r2SCAN on HSE06 geometries run on wurtzite aluminium nitride, O_N–B_Al, charge 0, spin 1/2, about Cs symmetry, nucleus: Al with 4 N at 1.88 to 1.94 Å, 3.25 Å from the atom with the most spin (remark: the isotropic part lacks core polarization) finished: isotropic component of the aluminum-27 hyperfine interaction = 78.7 MHz, ²⁷Al anisotropic hyperfine constant b (A∥ = a + 2b) = 3.31 MHz